compound, space group, functional, result
HfAuCd2, F-43m, SCAN, calculated bandgap 0.00 eV
LaPt2Al2, P4/mmm, MS2, density of states within about 0.2 eV of the Fermi energy 0.609 states/eV per atom
PtHfSrAs2, I-4m2, r2SCAN meta-GGA, lowest Γ-point phonon frequency excluding acoustic modes (imaginary reported as negative) 28.48 cm⁻¹
CaSr2BaS4, Cmmm, DFT (PBEsol), bulk modulus B_0 53 GPa